Calculated properties

Compound; Case; Functional; Electron affinity [eV]
LiBr; (001) film, about 14 Å thick, with Cu for the outermost Li; PBE+D3(BJ); 3.96
RbAuS; (100)-cut slab, ≈10 Å thick, Au → Tl substitution at the outermost Au sites; MS2; 4.38